Compound & Space group & Theory & Remark & Result \\
\hline
P4$_{2}$/mnm GeO$_{2}$(100)/R$\bar{3}$m CdCN$_{2}$(01$\bar{1}$2) stack & - & r²SCAN+rVV10 & - & separation work 0.551 J m-2; shortest interfacial contact distance 1.97 Å; interface dipole 1.57 eV \\
Pm-3m Ti3InN(110) on C2/m TaAs2(20-1) & - & r²SCAN+rVV10 & - & separation work 3.77 J m-2; shortest interfacial contact distance 2.41 Å; contact potential across the interface -1.60 eV \\
vertical YOI/MoSi$_{2}$N$_{4}$ heterostructure of monolayers & - & r²SCAN+rVV10 with HSE06 band edges & this method failed a lab check: barrier for holes & valence band step from YOI to MoSi$_{2}$N$_{4}$ 0.896 eV \\
P6$_{3}$/mmc Cd(10$\bar{1}$1)/Fm$\bar{3}$m CdO(100) stack & - & r²SCAN+rVV10 & - & shortest interfacial contact distance 2.27 Å; interface dipole 0.135 eV \\
junction between In$_{0.1875}$Al$_{0.125}$Ga$_{0.6875}$As$_{0.625}$P$_{0.375}$ and Al$_{0.75}$Ga$_{0.25}$As$_{0.875}$P$_{0.125}$ (substrate: GaAs(001)) & - & HSE06 + spin-orbit coupling & - & conduction band step from In$_{0.1875}$Al$_{0.125}$Ga$_{0.6875}$As$_{0.625}$P$_{0.375}$ to Al$_{0.75}$Ga$_{0.25}$As$_{0.875}$P$_{0.125}$ 0.0474 eV; valence band step from Al$_{0.75}$Ga$_{0.25}$As$_{0.875}$P$_{0.125}$ to In$_{0.1875}$Al$_{0.125}$Ga$_{0.6875}$As$_{0.625}$P$_{0.375}$ 0.262 eV; calculated band gap E$_{g}$ of In$_{0.1875}$Al$_{0.125}$Ga$_{0.6875}$As$_{0.625}$P$_{0.375}$ 1.64 eV; calculated band gap E$_{g}$ of Al$_{0.75}$Ga$_{0.25}$As$_{0.875}$P$_{0.125}$ 1.95 eV \\
Fm$\bar{3}$m Al(110)/P$\bar{3}$m1 Ac$_{2}$O$_{3}$(01$\bar{1}$1) stack & - & r²SCAN+rVV10 & - & shortest interfacial contact distance 1.79 Å; interface dipole 2.18 eV \\
vertical HfSSe/PtSeTe heterostructure of monolayers & - & r²SCAN+rVV10 with HSE06 band edges & unreliable, as it has next to no gap & conduction band step from PtSeTe to HfSSe -0.964 eV \\
Fm-3m Au(111) on R-3 MnTiO3(0001) & - & r²SCAN+rVV10 with HSE06 band edges & this method failed a lab check: a barrier's change between two metals on one substrate & n-type Schottky barrier height 2.30 eV; p-type Schottky barrier height 1.05 eV \\
YMg3Ga2 & Immm & DFT-r2SCAN & - & net magnetic moment μ 0.0 μB per atom \\
Cmcm TiSi$_{2}$(010)/P$\bar{3}$m1 SrMg$_{2}$N$_{2}$(10$\bar{1}$1) stack & - & r²SCAN+rVV10 & - & shortest interfacial contact distance 1.82 Å; interface dipole 2.62 eV \\
P4/nmm LaSF(001) on P4mm BaTiO3(100) & - & r²SCAN+rVV10 with HSE06 band edges & - & valence band step from BaTiO$_{3}$ to LaSF 0.252 eV; conduction band step from BaTiO$_{3}$ to LaSF -0.679 eV \\
I4$_{1}$/amd CaCrO$_{4}$(100)/C2/m HgCdO$_{2}$(100) stack & - & r²SCAN+rVV10 & - & separation work 0.885 J m-2; shortest interfacial contact distance 2.41 Å; interface dipole 0.530 eV \\
vertical Mo$_{x}$W$_{1-x}$Se$_{2}$ (x = 0.75)/PtS$_{2}$ heterostructure of monolayers & - & r²SCAN+rVV10 with HSE06 band edges & - & conduction band step from PtS$_{2}$ to Mo$_{0.75}$W$_{0.25}$Se$_{2}$ 0.442 eV \\
film of NiGa on InAs(001) & - & r²SCAN with HSE06 band edges & this method failed a lab check: a barrier's change between two contacts on one III–V crystal; this method failed a lab check: a barrier's change between two nitrides or other such compounds on Si or Ge & n-type Schottky barrier height -0.122 eV; p-type Schottky barrier height 0.372 eV \\
chalcopyrite MgSiAs2 & I-42d & DFT-r2SCAN & - & cell volume per atom 23 Å³/atom \\
R$\bar{3}$m CuInO$_{2}$(01$\bar{1}$2) covered by P$\bar{3}$m1 Sc$_{2}$C(01$\bar{1}$1) & - & r²SCAN+rVV10 with HSE06 band edges & this method failed a lab check: a barrier's change between two metals on one substrate & n-type Schottky barrier height -0.0692 eV; p-type Schottky barrier height 1.76 eV \\
R$\bar{3}$m Sb$_{2}$Te$_{2}$Se(0001)/P4$_{2}$/nmc ZrO$_{2}$(101) interface & - & r²SCAN+rVV10 with HSE06 band edges & - & valence band step from ZrO$_{2}$ to Sb$_{2}$Te$_{2}$Se 3.47 eV; conduction band step from ZrO$_{2}$ to Sb$_{2}$Te$_{2}$Se -2.01 eV \\
Fd$\bar{3}$m HfW$_{2}$(111)/Fd$\bar{3}$m ZrW$_{2}$(111) stack & - & r²SCAN+rVV10 & - & separation work 7.36 J m-2; shortest interfacial contact distance 2.67 Å; contact potential across the interface -1.36 eV \\
BaO-terminated cubic perovskite-type BaTiO$_{3}$(001)/Ga(010) interface & - & r²SCAN+rVV10 & this method failed a lab check: a work of adhesion's change between two substrates & ideal work of separation (W$_{sep}$) 0.710 J m-2; work of adhesion (capped at twice the metal surface energy) 0.712 J m-2; equilibrium contact angle 117 ° \\
Pm$\bar{3}$n Nb$_{3}$Au(110)/Pbam Bi$_{2}$Al$_{4}$O$_{9}$(001) stack & - & r²SCAN+rVV10 & this method failed a lab check: work of separation & separation work 2.83 J m-2 \\
Fd$\bar{3}$m MgAl$_{2}$O$_{4}$(111)/P4$_{2}$/mnm SnO$_{2}$(101) interface, fit 2 & - & r²SCAN+rVV10 with HSE06 band edges & - & valence band step from SnO$_{2}$ to MgAl$_{2}$O$_{4}$ 1.69 eV; conduction band step from SnO$_{2}$ to MgAl$_{2}$O$_{4}$ 6.11 eV \\
junction between ZnTe and Hg$_{0.1875}$Cd$_{0.75}$Mg$_{0.0625}$S$_{0.75}$Se$_{0.25}$ (substrate: InP(001)) & - & HSE06 + spin-orbit coupling & - & conduction band step from ZnTe to Hg$_{0.1875}$Cd$_{0.75}$Mg$_{0.0625}$S$_{0.75}$Se$_{0.25}$ -1.63 eV; valence band step from Hg$_{0.1875}$Cd$_{0.75}$Mg$_{0.0625}$S$_{0.75}$Se$_{0.25}$ to ZnTe 1.21 eV; calculated band gap E$_{g}$ of ZnTe 2.02 eV; calculated band gap E$_{g}$ of Hg$_{0.1875}$Cd$_{0.75}$Mg$_{0.0625}$S$_{0.75}$Se$_{0.25}$ 1.60 eV \\
Fm-3m Rb2PtCl6(110) on Fm-3m CaO(100) & - & r²SCAN+rVV10 & - & separation work 0.278 J m-2; shortest interfacial contact distance 3.00 Å; interface dipole 0.929 eV \\
C2/c Ta$_{2}$O$_{5}$(100)/Pca2$_{1}$ HfO$_{2}$(210) interface & - & r²SCAN+rVV10 with HSE06 band edges & - & valence band step from HfO$_{2}$ to Ta$_{2}$O$_{5}$ -0.300 eV; conduction band step from HfO$_{2}$ to Ta$_{2}$O$_{5}$ -1.65 eV \\
Im-3m Ta(110) on Pm-3m AuZn(110) & - & r²SCAN+rVV10 & - & separation work 3.88 J m-2; shortest interfacial contact distance 2.69 Å; contact potential across the interface -0.0306 eV \\
chalcopyrite BeSnAs$_{2}$(110) surface & I$\bar{4}$2d & r²SCAN+rVV10 & - & surface energy per unit area 1.0 J m-2 \\
BaIn$_{6}$Sn & P4/mmm & DFT-r2SCAN & - & formation enthalpy -0.3 eV atom⁻¹ \\
Im-3m Mo(110) on Pm-3m TmTl(110) & - & r²SCAN+rVV10 & - & separation work 3.29 J m-2; shortest interfacial contact distance 2.90 Å; contact potential across the interface 0.782 eV \\
Fm$\bar{3}$m PbS(100)/P$\bar{4}$m2 InGaP$_{2}$(100) [zincblende (110)] stack & - & r²SCAN+rVV10 & - & separation work 0.467 J m-2; shortest interfacial contact distance 2.12 Å; interface dipole -1.19 eV \\
R-3m PdCoO2(01-12) on Pm-3m Mg3NF3(100) & - & r²SCAN+rVV10 & - & shortest interfacial contact distance 1.96 Å; interface dipole 1.50 eV \\
vertical PtTe$_{2}$/WS$_{2}$ heterostructure of monolayers & - & r²SCAN+rVV10 with HSE06 band edges & this method failed a lab check: barrier for holes & valence band step from PtTe$_{2}$ to WS$_{2}$ -1.26 eV \\
I41md NbP(103) on I4/mcm CuAl2(211) & - & r²SCAN+rVV10 & - & separation work 2.23 J m-2; shortest interfacial contact distance 2.27 Å; contact potential across the interface 0.727 eV \\